Computed values

crystal & symmetry & system & functional & surface energy [J/m2] \\
\hline
Ba2ZnSbP & P21/m & (10-1) surface, ending in Sb over Ba & r2SCAN+rVV10 & 0.53 \\
Cu$_{3}$(AsO$_{4}$)$_{2}$ & P$\bar{1}$ & (011)-oriented surface, Cu-terminated, with O beneath & DFT (r2SCAN) & 0.69 \\
U$_{2}$Pt$_{2}$In intermetallic & P4/mbm & (201)-oriented surface, Pt-terminated, with U beneath & DFT (r2SCAN) & 1.19 \\
Ta$_{6}$S (tantalum sulfide) & P$\bar{1}$ & (01$\bar{1}$)-oriented surface, Ta-terminated, with Ta and TaS beneath & DFT (r2SCAN) & 2.25 \\
NbNiB$_{2}$ (niobium nickel boride) & Pnma & (100)-oriented surface, terminated by a half-occupied layer of Ni, with Nb beneath & DFT (r2SCAN) & 3.15 \\
TaNb$_{4}$ intermetallic & I4/m & (110)-oriented surface, Nb-terminated, with Nb and Ta beneath & DFT (r2SCAN) & 2.42 \\
La4As3O4 & Amm2 & (100) surface, ending in half a plane of LaO over As & DFT (r2SCAN) & 0.75 \\
YGe (yttrium germanide) & Pnma & (210)-oriented surface, Ge-terminated, with Y beneath & DFT (r2SCAN) & 1.02 \\
Cs3SbS4·H2O & P21/c & (001) surface, ending in Cs over S & r2SCAN+rVV10 & 0.23 \\
Sr$_{3}$Ru(CN)$_{3}$ & P6$_{3}$/m & (0001)-oriented surface, Sr3Ru(CN)3-terminated, with Sr3Ru(CN)3 beneath & DFT (r2SCAN) & 0.54 \\
orthorhombic ZnSiN$_{2}$ & Pna2$_{1}$ & (010)-oriented surface, N-terminated, with ZnSi beneath & DFT (r2SCAN) & 2.31 \\
Ba3In4Sn4 & Immm & (001) surface, ending in Sn over 2 In & DFT (r2SCAN) & 0.53 \\
AgCuAl$_{2}$Se$_{4}$ (silver copper aluminum selenide) & I$\bar{4}$2m & (103)-oriented surface, terminated by a half-occupied layer of Ag, with Se beneath & DFT (r2SCAN) & 0.43 \\
tetragonal Zn$_{2}$TiO$_{4}$ & - & (001)-oriented surface, terminated by a half-occupied layer of Zn, with O beneath & DFT (r2SCAN) & 1.07 \\
ScCrO4 & I41/amd & (110) surface, ending in 2 O over ScCr & DFT (r2SCAN) & 0.74 \\
CsZn2HP2O8 & Cmce & (110) surface, ending in O (out of PO) over O, P (out of PO) and O & DFT (r2SCAN) & 0.53 \\
rock-salt ScS & Fm$\bar{3}$m & (110)-oriented surface, terminated by a half-occupied layer of ScS, with ScS beneath & DFT (r2SCAN) & 0.96 \\
HfTaC2 & P4/mmm & (100) surface, ending in half a plane of TaC over HfC & DFT (r2SCAN) & 2.65 \\
BiOS & I4/mmm & (112)-oriented surface, Bi-terminated, with S beneath & r2SCAN+rVV10 & 0.65 \\
Li5In4 & P-3m1 & (0001) surface, ending in half a plane of Li over Li and In & DFT (r2SCAN) & 0.61 \\
Ca2ZnAsN & P21/m & (10-1) surface, ending in As over CaZn & DFT (r2SCAN) & 0.89 \\
KSb$_{4}$F$_{13}$ & I$\bar{4}$ & (100)-oriented surface, F-terminated, with F, Sb and F beneath & DFT (r2SCAN) & 0.21 \\
Zr$_{6}$CN & P$\bar{3}$1c & (0001)-oriented surface, terminated by a half-occupied layer of N, with 3 Zr beneath & DFT (r2SCAN) & 2.03 \\
double perovskite La$_{2}$MgPtO$_{6}$ & - & (010)-oriented surface, terminated by 2 O, with La beneath & DFT (r2SCAN) & 1.61 \\
Cu$_{2}$IrO$_{5}$ (copper iridium oxide) & C2/c & (132)-oriented surface, terminated by Cu$_{0.5}$O (out of Cu$_{2}$IrO$_{5}$), with Cu$_{1.5}$IrO$_{4}$ (out of Cu$_{2}$IrO$_{5}$) and Cu$_{2}$IrO$_{5}$ beneath & DFT (r2SCAN) & 1.27 \\
IrGe$_{2}$ (iridium germanide) & C2/m & (010)-oriented surface, IrGe$_{2}$-terminated, with IrGe$_{2}$ beneath & DFT (r2SCAN) & 1.47 \\
Sc$_{2}$NiGeSi & C2/m & (010)-oriented surface, Sc$_{2}$NiGeSi-terminated, with Sc$_{2}$NiGeSi beneath & DFT (r2SCAN) & 1.95 \\
CrNiP (chromium nickel phosphide) & Pnma & (100)-oriented surface, Cr-terminated, with Ni beneath & DFT (r2SCAN) & 1.70 \\
KPrSiS$_{4}$ & P2$_{1}$ & (001)-oriented surface, K-terminated, with S beneath & r2SCAN+rVV10 & 0.26 \\
La6AsTe3S2 & C2/m & (131) surface, ending in 3 La over AsTe3S2 & r2SCAN+rVV10 & 0.71 \\
Hg4ZnTe5 & R3m & (11-20) surface, ending in Hg4ZnTe5 over Hg4ZnTe5 & r2SCAN+rVV10 & 0.27 \\
Ca2MgAl2Si3O12 & P-1 & (100) surface, ending in 2 O (out of Si2O4) over Si2O2 (out of Si2O4) and O & DFT (r2SCAN) & 1.11 \\